Calculated properties

## alpha-quartz SiO2 (space group P3221), N on O's site next to P on Si's site, charge +1, C1 symmetry
DFT (r2SCAN) results
mean distance from P to 3 O neighbours (for the defect's P): 1.536 Å
bond length N-P (at the defect): 1.613 Å
net spin moment: 1 μB

## alpha-Al$_{2}$O$_{3}$ (space group R$\bar{3}$c, no. 167), substitutional P on the Al site, C3 geometry, q = 0
RPBE at r2SCAN's lattice results
mean distance from P to 3 O neighbours (for the defect's P, 80-site cell, one k-point): 1.796 Å